Calculated properties

crystal & functional & remark & energy of the substitutional Cd above the most stable state of Cd there [eV] & energy of the pair of substitutional Cd and a vacancy on Cu sites above the most stable state of Cd there [eV] & energy of the Cd interstitial or interstitialcy above the most stable state of Cd there [eV] \\
\hline
cadmium grain-boundary diffusion along the CSL Σ5 (310)[001] symmetric tilt boundary in face-centred cubic copper & RPBE & the same calculation in r2SCAN missed its lab check & 0.00 & 0.33 & 0.22 \\